β-Si3N4(10-10) with 4.5 NH2 and 4.5 NH per nm², band of the symmetric N-H stretch of hydrogen-bonded NH2 bonded to Si (one mode per cell) at the reacting site after the step N-H* + HfCl4 → N-HfCl3* + HCl, 1.3 nm² cell
functional: DFT (PBEsol)
remark: such values missed their lab check in r2SCAN+rVV10; the product may have lower forms
vibrational frequency in the harmonic approximation: 3326 cm^-1

bare hexagonal La₂O₃(0001) surface, C atom (in C4F3; bonded to F and C, and to O of the surface; C-F 1.33 Å, C-C 1.46 Å, C-surface O 1.21 Å) of reacted hexafluorobutadiene (split into 3 × F (on La) and C4F3 (on La and O)), surface concentration Γ = 0.83 nm⁻²
functional: r2SCAN ΔSCF on r2SCAN+rVV10 geometries
remark: its lab check passed, but had no case like this; other products may be lower; a little less sure, as it converged slowly
C 1s binding energy (referenced to the vacuum level of the adsorbate-free surface, calibrated to one measured line): 294.21 eV

reaction CoH(tmeda)Cl* → Co(tmeda)Cl* + H* on Co(0001), tmeda: tetramethylethylenediamine
functional: harmonic transition-state theory on rev-vdW-DF2
remark: this method missed its lab check on barriers; a pose with a barely broken bond is lower; only an estimate, as no saddle converged
log10 kb (s⁻¹ per site, unit coverages) at 300 °C: 10.4

gas-phase protolysis TiCpCl3 + HCOOH → Ti(HCOO)Cl3 + CpH
functional: PW6B95-D3(BJ)//ωB97X-D3(BJ)
remark: the same calculation in ωB97M-V missed its lab check on activation energies
ΔH‡(298 K) relative to separated reactants on the singlet surface: 133.7 kJ/mol

rutile titanium dioxide, Mg_Ti-Hᵢ associate, charge 0, spin 1/2, about C1 symmetry, nucleus: O with 1 Mg at 2.09 Å and 2 Ti at 2.09 Å, with the most spin
functional: PBEsol on HSE06 geometries
remark: this charge is never the stable one
Fermi contact hyperfine coupling a_iso of ¹⁷O: -21.0 MHz
A_dip(¹⁷O) (A∥ = A_iso + 2A_dip): -83.0 MHz
¹⁷O nuclear quadrupole coupling e²Qq/h: -8.40 MHz
∫(ρ↑ − ρ↓) dV over the atom's Voronoi cell: 0.581 electrons

Al diffusion along the coincidence interface of Ru(0001) with Ti-terminated TiN(111), matched at 16:13 surface cells, rotated by 13.9°, TiN strained by 0.3% and 0.3%
functional: r2SCAN meta-GGA
remark: this method missed its lab check; an idealized interface
E(substitutional Al) − E(most stable Al state there): 0.00 eV
energy of the Al–vacancy pair on the Ru lattice sites above the Al ground-state configuration there: 1.58 eV

interstitial H near the interface of amorphous Al2O3 on amorphous Si3N4, 3.8 Å into the amorphous Si3N4 from interface 2, bonded to 1 N at charge +1, bonded to 1 Si at charge -1, Fermi level at the VBM of amorphous Si3N4, against H2 molecules
functional: r2SCAN meta-GGA
remark: one site in one model; not checked against measurements
E_form(q = +1): -1.43 eV

Zn segregated to the coincidence interface between Ru(0001) and O-terminated alpha-quartz SiO₂(0001), 1 solute per 0.82 nm², 13:4 surface unit cell match, twist angle 13.9°, SiO₂ strain -0.9% and -0.9%
functional: r2SCAN meta-GGA
remark: not checked against measurements; an idealized interface, with no sites tried inside the SiO2; may depend strongly on the coverage
minimum segregation energy over all sites, relative to a substitutional site in bulk Ru (negative if bound): -1.28 eV

ferroelectric orthorhombic hafnium oxide, La_Hf, charge 0, spin 1/2, about C1 symmetry, nucleus: O with 3 Hf at 2.04 to 2.14 Å, 4.55 Å from the atom with the most spin
functional: HSE06 hybrid DFT
remark: a lower, rearranged state exists; the electron may be partly the host's own
smallest-magnitude principal value of the ¹⁷O hyperfine tensor: 0.54 MHz
principal component of A(¹⁷O) with the second-largest magnitude: 0.62 MHz
¹⁷O HFC principal value Aii (greatest in magnitude): -9.19 MHz
core spin-polarisation contribution to A_iso(¹⁷O): 2.65 MHz

amorphous In-Ga mixed oxide with a molar In-to-Ga ratio of 1:1, In atom (bonded to 5 O; 3.99 Å from the defect) at interstitial H (charge -1; as H on metal; nearest metals Ga at 1.5 Å, In at 2.0 Å, In at 2.8 Å, Ga at 3.1 Å and In at 3.5 Å)
functional: LAK on r2SCAN geometries
remark: such values missed their lab check, which had only other elements; a learned potential made the glass; usually not the lowest form at this charge
indium-115 quadrupolar coupling C_Q: 157 MHz

ligand exchange reaction [Zn(C₃H₄N₂)₂(H₂O)₄]²⁺ + C₃H₄N₂ → [Zn(C₃H₄N₂)₃(H₂O)₃]²⁺ + H₂O in water, ligand, in any protonation state: imidazole
functional: PBE0-D3(BJ)/SMD//B3LYP-D4 with 12 explicit outer waters
remark: the same calculation in ωB97M-V/SMD missed its lab check; the method's mean absolute error on like measurements is 3.3 log units
log10 K_assoc at T = 25 °C: 4.0

an O vacancy near the interface of amorphous SiO2 on β-Ga2O3(-201), 0.4 Å into the amorphous SiO2 from interface 1, total charge +2, reaction: H in the O vacancy + H on a nearby anion → the vacancy + H2
functional: r2SCAN meta-GGA
remark: one path at one site in one model; an end point may not be fully relaxed; more than one step, with one saddle converged; the reactants have a lower arrangement; the products have a lower arrangement; only H's modes are counted; not checked against measurements
ZPE(TS) − ZPE(initial state), H isotope: -0.123 eV
ΔZPE of the forward barrier for D: -0.087 eV
ZPVE correction to the reverse reaction barrier with H: 0.020 eV
ZPE(transition state) − ZPE(final state) for deuterium: 0.014 eV
ZPE correction to the reaction energy (H): -0.144 eV
ΔZPE of reaction for D: -0.102 eV

an O vacancy near the interface of Hf0.5Zr0.5O2/SiO2 on Si(001), 2.1 Å into the amorphous SiO2 from interface 2, the first interface of SiO2 with Hf0.5Zr0.5O2, at a site bonded to 2 Si
functional: HSE06 hybrid DFT
remark: one site in one model; a metastable level; includes a wider rearrangement of the stack; not converged with the cell's size; this method missed its lab check
trap energy ET − EV for the +2/+1 transition, referenced to the Si valence band: 0.30 eV
EC − Et (+2/+1, Si): 0.83 eV
(+2/+1) charge transition level above the VBM of amorphous SiO₂: 3.94 eV
E_CBM(a-SiO₂) − ε(+2/+1): 3.53 eV
(+2/+1) charge transition level above the VBM of amorphous Hf₀.₅Zr₀.₅O₂: 3.40 eV
E_CBM(a-Hf₀.₅Zr₀.₅O₂) − ε(+2/+1): 1.90 eV

vanadium nitride (VN) in P6̄m2, vacancy-assisted K migration, at a V lattice site with a paired V vacancy, rich limits bounded by the pure elements or by spontaneously forming vacancies, no competing compounds included
functional: optB86b-vdW on r2SCAN geometries
remark: the same calculation in r2SCAN missed its lab check; a structure wasn't relaxed in its final electronic state; diffusion in real samples may be far faster
diffusion activation energy at the equilibrium vacancy concentration under V-rich conditions: 6.47 eV
diffusion activation energy at the equilibrium vacancy concentration under N-rich conditions: 3.73 eV

Ge₄SeS₃ in P1̄, Cu_Ge, ordered alloy, 2i site coordinated by 2 S and 1 Se, mean distance 2.48 Å
functional: r2SCAN+rVV10 with HSE06 band edges
remark: such peaks were too low in GaN; this method missed its lab check on levels
peak emission energy Eem for hole capture at charge -3 (if radiative): 0.83 eV

sinoite (disilicon dinitride oxide), Sc_Si, charge +1, spin 1, about C1 symmetry, nucleus: N with 2 Si at 1.75 to 1.76 Å and 1 Sc at 2.17 Å, with the most spin
functional: r2SCAN on HSE06 geometries
e²Qq/h (¹⁴N): 4.24 MHz
∫(ρ↑ − ρ↓) dV over the atom's Voronoi cell: 0.720 electrons

gas-phase reaction Sc(iPr)3 → Sc(iPr)2 + iPr
functional: a collision-limit estimate on ωB97M(2)//PBE0-D3(BJ)
remark: not checked against measurements
log10 k∞ (s⁻¹), upper bound, 400 °C: -1.1

amorphous In-Ga mixed oxide with a molar In-to-Ga ratio of 2:1, H atom (neighbours In at 1.83 Å (which has 5 O), In at 1.98 Å (5 O); nearest O at 2.42 and 2.55 Å) at interstitial H (charge -1; as H on metal; nearest metals In at 1.8 Å, In at 2.0 Å, In at 3.0 Å, In at 3.4 Å and Ga at 3.5 Å)
functional: HSE06 on r2SCAN geometries
remark: such values missed their lab check, which had only other elements; a learned potential made the glass; usually not the lowest form at this charge; includes a lasting rearrangement of the glass
²H quadrupole coupling constant C_Q: 0.059 MHz
asymmetry parameter of the nuclear quadrupole interaction: 0.33

a-InGaZnO (In:Ga:Zn = 4:1:1), O vacancy holding one H (charge +1)
functional: r2SCAN meta-GGA
remark: not checked against measurements; a learned potential made the glass; with the core hole its sign may differ; some sites include a lasting rearrangement of the glass
1σ of ΔEB(O 1s, initial state) over 21 sites, each averaged over O within 4 Å of the defect, referenced to those atoms without the defect: 0.07 eV

amorphous In-Ga-Zn oxide (In:Ga:Zn = 3:1:2), O atom (bonded to 1 Ga and 3 Zn; 3.72 Å from the defect) at an O vacancy holding one H (charge -1; as H on metal; the missing O was bonded to 3 In; nearest metals In at 1.9 Å, In at 2.2 Å, In at 2.2 Å, Zn at 3.5 Å and Zn at 3.5 Å)
functional: LAK on r2SCAN geometries
remark: such values missed their lab check; a learned potential made the glass; it may ionize in a larger cell; metals trap two of the electrons, and in HSE06 such forms are almost never as stable as charge +1; includes a lasting rearrangement of the glass
¹⁷O NMR quadrupolar coupling parameter C_Q: 3.69 MHz

alpha-cristobalite SiO₂ (101) surface carrying 4.9 × 10¹⁴ single silanols/cm², band of the Hf-O stretch of OH bonded to Hf (one mode per cell) at the reacting site after the step O-Hf(NEtMe)(OH)2* + H2O → O-Hf(OH)3* + HNEtMe (earlier: Hf(NEtMe)4 binds at O-H and loses NEtMe as HNEtMe, then H2O replaces the grafted group's NEtMe with OH, releasing HNEtMe (twice)), simulation cell of 1.6 nm²
functional: DFT (PBEsol)
remark: the product may have lower forms
mean bond distance of the stretching bonds: 1.918 angstrom

zircon (ZrSiO₄), Ga_Si
functional: DD-RSH-CAM
remark: this method missed its lab check on levels
E_ZPL (electron capture, initial charge 0): 6.07 eV
lattice relaxation energy for electron capture by the 0 charge state: 1.54 eV
average vibrational quantum for electron capture by a centre of charge 0: 55 meV
Huang–Rhys factor (lower bound) for electron capture in the 0 charge state: 28.1
classical electron capture barrier for charge state 0: 3.32 eV
luminescence band maximum for radiative capture of an electron by the defect with charge 0: 4.53 eV

4H-SiC in P63mc, S on Si's site, 4H polytype, charge -1, spin 1/2, on the quasi-cubic site of Si, about Cs symmetry, nucleus: C with 4 Si at 1.88 to 1.90 Å, 5.39 Å from the atom with the most spin, mean of 2 alike
functional: DD-PBE0 on HSE06 geometries
carbon-13 contact hyperfine coupling: 10.2 MHz
¹³C anisotropic hyperfine parameter b (A∥ = a + 2b): 0.72 MHz
∫(ρ↑ − ρ↓) dV over the atom's Voronoi cell: 0.008 electrons

interstitial hydrogen near the interface of a HfO₂ layer on In-terminated InP(001), 4.3 Å into the amorphous HfO2 from interface 1, the upper cation-terminated (001) face of InP against HfO2, bonded to 1 O at charge +1, bonded to 3 Hf at charge -1
functional: HSE06 hybrid DFT
remark: one site in one model; its depth differs with its charge
total spin magnetic moment (q = -1): 0.00 μ_B
shortest bond length of the H atom, to Hf, charge state -1: 2.175 angstrom
IAO charge of the H atom, charge state -1: -0.34 e

a-InGaZnO (In:Ga:Zn = 2:1:1), O atom (neighbours In at 2.16 Å (which has 6 O), In at 2.20 Å (4 O), In at 2.30 Å (6 O), In at 2.32 Å (6 O); 3.62 Å from the defect) at an O vacancy holding one H (charge 0; as H on metal; the missing O was bonded to 3 In and 1 Zn; nearest metals In at 2.0 Å, In at 2.1 Å, In at 2.4 Å, Zn at 2.5 Å and Zn at 3.5 Å)
functional: HSE06 on r2SCAN geometries
remark: a learned potential made the glass; it may ionize in a larger cell; this form is never the stable one in HSE06
local s spin magnetization inside the PAW sphere: 0.008 electrons
np↑ − np↓ within the atomic PAW sphere: 0.050 electrons

Au/V(110), single adatom at a close-packed step
functional: DFT (PBEsol)
remark: the same calculation in r2SCAN+rVV10 missed its lab check on metal adatoms
E_ads at the step foot (vs. free atom, negative = bound): -4.859 eV

Ca at the Σ5 (210)[001] symmetric tilt grain boundary in bcc Mo, one solute atom per 0.89 nm²
functional: RPBE
remark: only its sign in r2SCAN was checked against measurements
Rice-Wang strengthening energy per solute atom (positive = strengthening, negative = embrittling), solute left at its as-cleaved site: -1.92 eV

W substituting for Al at the coincidence interface of NiAl(110) with N-terminated wurtzite AlN(0001̄), 1 solute per 0.93 nm², 8:11 surface unit cell match, twist angle 12.4°, AlN strain 3.7% and -2.7%
functional: r2SCAN meta-GGA
remark: this method missed its lab check; an idealized interface, with no sites tried inside the AlN; the conductor would break within itself first
Rice-Wang change in cleavage work per impurity atom (negative when embrittling), impurity left on the NiAl side of the cleaved interface: 0.00 eV
areal change in work of separation caused by the solute (negative if embrittling), solute on the NiAl fracture surface: 0.00 J/m^2

reaction Co(EtCp)2* → Co(cyclo[C(CHCH3)CHCHCHCH])(EtCp)* + H* on Si-terminated CoSi2(111) precovered with 2.0 (EtCp) per nm², A = 1.49 nm²
functional: rev-vdW-DF2
remark: this method missed its lab check on clean surfaces' barriers; the layer rearranges into a higher form than its reference, and a lower one may exist; the search may have missed a lower arrangement of the layer
forward barrier Ea,fwd, referenced to the adsorbed reactant: 1.59 eV
energy of the activated complex relative to the reactant in the gas phase: 0.58 eV
change in apparent activation energy relative to the clean surface, both measured from the gas phase: 1.13 eV

8-formula-unit BaTiO₃ perovskite supercell with 1 In substituted for Ti and 1 F for O, most stable configuration found, fully relaxed, P1 symmetry, pseudocubic a ≤ b ≤ c, clamped single-domain values at 0 K
functional: DFT (PBEsol)
remark: the same calculation in r2SCAN+rVV10 missed its lab check; the cell is polar, so this may be a frozen ferroelectric's response
lowest principal static dielectric constant: 28.3
second-largest principal static dielectric constant: 38.2
maximum static dielectric eigenvalue ε_max: 50.8

amorphous In-Zn oxide (In:Zn = 1:5), In atom (bonded to 4 O; 3.31 Å from the defect) at an O vacancy (charge +2; the missing O was bonded to 2 In and 2 Zn; nearest metals In at 2.2 Å, Zn at 2.2 Å, In at 2.4 Å, Zn at 2.5 Å and Zn at 3.2 Å)
functional: r2SCAN meta-GGA
remark: such values missed their lab check, which had only other elements; a learned potential made the glass; the structure isn't a minimum in HSE06; the sign means little, as η is near 1
indium-115 quadrupolar coupling C_Q: 173 MHz
asymmetry parameter of the nuclear quadrupole interaction: 0.93

Si-C bond breaking by OH⁻ in the water-solvated Si(OH)₃-CH₃ cluster model of a low-permittivity organosilicate, 1 extra explicit H2O, etchant concentration 1 mol/L, stepwise via adduct
functional: ωB97M-V/C-PCM//B3LYP-D4
remark: this method missed its lab check; B3LYP-D4 and ωB97M-V disagree, so the saddle may be misplaced; with so few waters the barrier may be far off
Δ‡G at 25 °C (greatest increase from the reactants or any preceding local minimum): 106.6 kJ/mol
log10 of the pseudo-first-order Eyring rate constant per bond in s⁻¹ at 25 °C and 1 mol/L etchant: -5.9